The F-K pair (F_O–K_Sn) in α-SnO (charge 0, atom: K with 1 F at 2.53 Å and 3 O at 2.59 to 2.64 Å, part of the defect) was studied in PBEsol ΔSCF on r²SCAN geometries (remark: such values missed their lab check, which had only other elements), where its ΔE_B(K 2p) relative to K_Sn (q = -1) equals 0.30 eV.